Simulation summary

| Compound | Space group | System | Functional | Remark | Result |
|---|---|---|---|---|---|
| YPdZnGe2 | I-4m2 | Si substituting for Ge, 1 in 10 | r2SCAN meta-GGA | - | a-axis lattice constant 4.090 angstrom; lattice constant c 10.68 angstrom; mean dopant–neighbour distance over the 5 closest atoms 2.424 angstrom; relative change in volume per atom -0.655 % |
| monoclinic AlAg2La8(110) surface | C2/m, #12 | 9.8 Å film | r2SCAN meta-GGA | - | average nearest-neighbor distance ⟨dNN⟩ 3.096 angstrom; film thickness (nucleus to nucleus) 9.411 angstrom; shortest interatomic contact 3.028 angstrom |
| orthorhombic SnZnSCl2 | Cmcm, #63 | - | G0W0+BSE | - | EB of the lowest-lying direct exciton 0.390 eV; real part of the complex refractive index at 589 nm with excitonic effects 2.467 |
| rhombohedral Mo2BaK2O8 | R-3m, #166 | - | DD-RSH-CAM | - | computed largest spacing between adjacent energy levels near the Fermi level 8.146 eV; computed energy gap between occupied and unoccupied states 8.146 eV |
| orthorhombic Mn3Si (trimanganese silicide) | Pmmn, #59 | (100) facet, 10.2 Å film | DFT (PBEsol) | doubtful | vacuum work function 4.82 eV |
| tetragonal Nb7Ti | I4/mmm, #139 | - | HSE06 hybrid DFT | - | density of electronic states g(E) within roughly 0.2 eV on either side of the Fermi level 1.293 states/eV per atom |
| trigonal SnLiCsCl6 | P312, #149 | - | DFT (PBEsol) | - | volume per atom 31.4 A^3/atom |
| ScBiO4 | P2/c | (001) surface, 8.0 Å film | HSE06 hybrid DFT | - | valence band maximum below the vacuum level 7.95 eV |
| hexagonal Ni2Pt3Ba | P6/mmm, #191 | neutral Pt-on-Ni antisite, 36-atom cell, from the pure elements | r2SCAN meta-GGA | - | E_form -0.18 eV |
| cubic Al2Y6O(111) surface | Fm-3m, #225 | 5.5 Å film | HSE06 hybrid DFT | - | computed bandgap 0.00 eV |
| orthorhombic SrAl2S4 (strontium thioaluminate) | Cccm, #66 | neutral vacant Al site, 28-atom cell | r2SCAN meta-GGA | - | total spin magnetic moment of the cell 1 μB; largest on-site spin moment 0.259 μB |
| tetragonal SnPdRh2(100) surface | I4/mmm, #139 | 4.1 Å film | r2SCAN meta-GGA | - | density of electronic states g(E) within roughly 0.2 eV on either side of the Fermi level 1.601 states/eV per atom |